a shorted capacitor of polar (Pca21) Hf0.5Zr0.5O2 (001) between O-ended RuO2(100) electrodes, 8 cation planes thick, ordered alloy, rutile RuO2 strained to fit the film, abrupt single-domain model, polarization counted from cubic fluorite, with 1/2 N added for each outermost cation at its top interface, polarized away from the top interface by LDA on r2SCAN+rVV10 geometries (remark: not checked against measurements; an energy is sensitive to spin; the reference film became distorted at an interface; includes any change in the interface's reconstruction) => energy change on adding nitrogen to the stoichiometric interface from N$_2$ at 0 K, no correction applied 1.87 eV per N added
N-substituted o-HfO$_2$ (Pca2₁, polar) with N on 3.12% of anion sites and compensating vacancies on 1.56% of O sites, (111) film at +2% biaxial strain, Hf32O61N2 cell, lowest unconstrained path found for polarization reversal in 32 formula units by HSE06 on r2SCAN+rVV10 geometries (remark: not checked against measurements) => barrier height for polarization switching 35.3 meV per formula unit
copper at the coincidence interface joining Ir(111) to bcc Ta(110), 0.77 nm² of interface per solute atom, supercell with 6:5 surface cells, rotation angle 19.5°, in-plane strains in Ta of 0.8% and -1.3% by r2SCAN (remark: not checked against measurements; an idealized interface, with no sites tried inside the Ta) => E$_{seg}$ at the most favorable segregation site, relative to a substitutional site in bulk Ir (negative if bound) -0.20 eV
the aqueous cleavage of the Si-N bond of Si(OSiH3)(NH2)2-NHSiH3 (a cluster model of silicon oxynitride) by HO2⁻ (keeping its O-O bond), 3 further explicit waters, etchant at 1 mol/L, associative path by ωB97M-V/SMD//B3LYP-D4 (remark: this method missed its lab check; ωB97M-V's Si-N barriers are far below those from measured etch rates) => in vacuo electronic energy contribution to the free energy of activation at 25 °C -69.9 kJ mol⁻¹, continuum solvation term of the activation Gibbs energy ΔG‡ at 25 °C 39.6 kJ mol⁻¹, zero-point component ΔE$_{ZPE}$ of the Gibbs activation energy at 25 °C 15.1 kJ mol⁻¹, thermal enthalpy term in the activation free energy at 25 °C -5.0 kJ mol⁻¹, contribution of the entropy of activation to ΔG‡ at 25 °C (−TΔS‡) 65.3 kJ mol⁻¹
Si2CN4 (Aea2), interstitial Cu by DD-RSH-CAM => nearest-neighbour Cu–N distance, charge state +2 2.04 angstrom, nearest-neighbour Cu–N distance, charge state +1 2.18 angstrom, nearest-neighbour Cu–C distance, charge state 0 2.11 angstrom, nearest-neighbour Cu–C distance, charge state -1 1.81 angstrom, nearest-neighbour Cu–N distance, charge state -2 1.93 angstrom, nearest-neighbour Cu–C distance, charge state -3 1.90 angstrom
alpha-alumina, substitutional tellurium impurity at the oxygen site (Te$_{O}$), μ$_{tot}$(q = +3) = 1 μB, μ$_{tot}$(q = +2) = 0 μB, q = +3 in a metastable atomic configuration by HISS (remark: one charge is never the lowest (negative U); this method missed its lab check) => triple donor level (+3/+2) above E$_v$ 2.63 eV, triple donor level (+3/+2) below E$_c$ 6.81 eV
the gas-phase ligand exchange NbHF4 + BH3 → NbH2F3 + BH2F by PBE0-D3(BJ)//ωB97X-D3(BJ) (remark: not checked against measurements) => enthalpy change of the reaction at 298 K 21.8 kJ mol⁻¹
m-zirconia, chlorine–scandium defect pair (Cl$_{O}$–Sc$_{Zr}$), most stable geometry for each charge state by HSE06 (remark: the supercell may bias an open shell's anisotropy; unreliable, as a carrier is only weakly bound; not checked against measurements) => Fermi level above E$_V$ at which the stable charge state changes between 0 and -1, for a hydrostatic volume change of -1.5% 5.062 eV, Fermi level above E$_V$ at which the stable charge state changes between 0 and -1, for a hydrostatic volume change of +1.5% 5.011 eV, thermodynamic transition level ε(0/-1) relative to the valence band maximum under +2% biaxial strain in the (001) plane 4.959 eV, CTL (0/-1) referenced to the valence band edge at -1% strain, uniaxial loading along [100] 5.068 eV, CTL (0/-1) referenced to the valence band edge at +1% strain, uniaxial loading along [100] 4.981 eV
the reaction ZrI2* → ZrI* + I* on Al-terminated D023-ZrAl3(110) by harmonic transition-state theory on RPBE//rev-vdW-DF2 => log10 of the forward rate constant in s⁻¹ at 200 °C 6.8, log10 of the forward rate constant in s⁻¹ at 300 °C 7.7, log10 of the forward rate constant in s⁻¹ at 400 °C 8.4, base-10 logarithm of the per-site reverse rate constant in s⁻¹ at 300 °C and unit coverages 7.6
fluorinated ($\bar{1}$11) surface of monoclinic HfO$_2$ with 18.3 F atoms per nm², surface Hf atom (bonded to 3 O, 4 F and H; 2.2 Å below the adsorbate-free surface's top heavy atom) beside intact adsorbed trisilylamine, coverage = 0.76/nm2 by r2SCAN on r2SCAN+rVV10 geometries (remark: the surface is metastable, as it has a lower form; a bond of the surface opens; less sure, as electrons probably drifted into a level that the hole pulls down) => Bader charge on core-ionised Hf, counting the hole's positive charge 2.79 e
amorphous In-Ga-Zn oxide (In:Ga:Zn = 5:1:3), O atom (bonded to 2 In and 2 Zn; 3.05 Å from the defect) at an O vacancy holding two H (charge +2; as one H on metal and a hydroxyl; the missing O was bonded to 2 In and 2 Zn; nearest metals In at 1.9 Å, Zn at 2.1 Å, Zn at 2.2 Å, In at 2.6 Å and Zn at 3.7 Å) by LAK on r2SCAN geometries (remark: such values missed their lab check; a learned potential made the glass) => ¹⁷O C_Q 2.68 MHz
α-cristobalite SiO2(101) with 4.9 single silanols per nm², band of the bend of OH bonded to In (mixed with the torsion of OH bonded to Si; the higher in wavenumber of 2 such; one mode per cell) at the reacting site after the step In-O-H* + HfCl4 → In-O-HfCl3* + HCl (earlier: InMe3 binds at O-H and loses Me as CH4, then H2O replaces the grafted group's Me with OH, releasing CH4 (twice)), 1.6 nm² cell by r2SCAN+rVV10 (remark: the product may have lower forms) => relative weight of the specified vibration in the band 42 %